Calculated properties

Formula & System & Theory & Remark & Result \\
\hline
Cl-terminated Si(100)-(2×1) (one Cl per dimer atom) & one impact of a neutral 25 eV Ar atom, incident along the normal, aimed at a point 0.1 Å from the highest Si atom, on a line that passes 0.75 Å from Cl 1.9 Å above the top and 0.10 Å from Si at the top, slab at 0 K & r2SCAN molecular dynamics & not checked against measurements; one trajectory, not a mean & Ar kinetic energy after reflection 0.42 eV; scattered Ar energy normalized to its incident energy 1.7 %; angle between the outgoing direction of the reflected Ar and the surface normal 7 deg; angular deflection of the scattered argon from its initial direction 173 deg \\
rearranged form of amorphous SiO2 with F & one impact of a neutral 15 eV Ar atom, incident along the normal, aimed at a point 0.1 Å from the highest Si atom, on a line that passes 0.89 Å from F 0.8 Å above the top and 0.10 Å from Si 0.4 Å below the top, slab at 0 K & r2SCAN molecular dynamics & not checked against measurements; the total energy wasn't well conserved; one trajectory, not a mean; a learned potential made the glass & Ar kinetic energy after reflection 1.71 eV; scattered Ar energy normalized to its incident energy 11.4 % \\
fluorinated ($\bar{1}$11)-oriented surface of monoclinic-phase HfO$_{2}$ with fluorine at 18.3 atoms per square nanometre & one impact of a neutral 25 eV Ar atom, incident along the normal, on a line that passes 1.14 Å from F 1.0 Å above the top and 1.30 Å from Hf 0.5 Å below the top, slab at 0 K & r2SCAN molecular dynamics & not checked against measurements; one trajectory, not a mean & Ar kinetic energy after reflection 3.08 eV; scattered Ar energy normalized to its incident energy 12.3 %; angle between the outgoing direction of the reflected Ar and the surface normal 23 deg; angular deflection of the scattered argon from its initial direction 157 deg \\
(0001) surface of graphite & one impact of a neutral 36 eV Ar atom, incident along the normal, on a line that passes 0.70 Å from C at the top and 0.72 Å from C at the top, slab at 0 K & r2SCAN molecular dynamics & not checked against measurements; one trajectory, not a mean & Ar kinetic energy after reflection 3.97 eV; scattered Ar energy normalized to its incident energy 11.0 %; angle between the outgoing direction of the reflected Ar and the surface normal 2 deg; angular deflection of the scattered argon from its initial direction 178 deg \\
Si0.5Ge0.5(100)-(2×1), with one Cl on each dimer atom & one impact of a neutral 25 eV Ar atom, incident along the normal, aimed at a point 0.1 Å from the middle of the widest gap between the top atoms, on a line that passes 1.85 Å from Ge 1.2 Å below the top and 0.23 Å from Ge 2.5 Å below the top, slab at 0 K & r2SCAN molecular dynamics & not checked against measurements; one trajectory, not a mean & Ar kinetic energy after reflection 2.66 eV; scattered Ar energy normalized to its incident energy 10.6 %; angle between the outgoing direction of the reflected Ar and the surface normal 4 deg; angular deflection of the scattered argon from its initial direction 176 deg \\